Formula  System  Functional  Average Al-F bond length to the surface before the kick [Å]  Group-internal mean Al–F bond length, pre-kick [Å]  net Bader charge on the group before the kick [e]  net Bader charge of the kicked aluminum atom prior to recoil [e]  Average QTAIM charge of the F atoms directly bonded to it before the impulse [e]
initially bare Al(110), then modified (added F: 4.4 per nm²)  recoil ejection of AlF2 from the surface, kick along the outward normal to the group AlF2 as a whole, which has 2 Al-F bonds to the surface and whose Al lies 1.43 Å below the highest atom, 0.90 nm² cell at 0 K  DFT (r2SCAN)  1.75  1.65  0.81  2.51  -0.93